DFT results

Compound  Space group  Functional  Result
monoclinic Cd1 Cu2 O2  C2/c  DFT-r2SCAN  crystallographic density Dx 6.84 g cm⁻³; energy relative to the most stable decomposition products 88 meV/atom; cohesive energy of the solid 3.63 eV atom⁻¹
monoclinic Cu1 Na4 Ni3 O8  C2/m  r²SCAN+U  crystallographic density Dx 4.84 g cm⁻³